{"formula": "magnesium oxide (MgO)", "sg": "Fm3̄m", "case": "Mn substituting for Mg (MnMg), defect charge +2, spin magnetic moment 3 μ_B", "xc": "HSE06", "distance between Mn and its 6 nearest O neighbours [angstrom]": 1.94, "harmonic manganese–oxygen stretch constant for the 6 closest oxygen atoms [eV/Å²]": 4.6}